DFT results

crystal; symmetry; case; method; surface energy [J/m²]
Cs2Ca4SiAs2; P-3m1; (0001) surface; DFT (r2SCAN); 0.0
WC-type molybdenum mononitride(30-31) slab; P-6m2, hexagonal; -; DFT (r2SCAN); 1.8
monoclinic Sn5Cu6(100) slab; -; -; RPBE; 0.6
Ti2ThCu2O7(110) slab; P42212, tetragonal; -; DFT (r2SCAN); 1.1
Pt3B; P6322; (20-21) surface; RPBE; 1.2
ZnSc3C(210) slab; Pm-3m, cubic; -; DFT (r2SCAN); 1.6
aluminium monoxycarbide(110) slab; Pna21, orthorhombic; -; DFT (r2SCAN); 1.8
C3Bi2Se2(001) slab; C2/m, monoclinic; -; DFT (r2SCAN); 0.0
Sr2KNClF(11-20) slab; P3m1, trigonal; -; DFT (r2SCAN); 0.7
BiKO2(010) slab; C2/c, monoclinic; -; DFT (r2SCAN); 0.2
Pt5Zn3; Cmmm; (110) surface; DFT (r2SCAN); 1.7
Ta2ReOs4GeB2; P4/mbm; (210) surface; DFT (r2SCAN); 3.0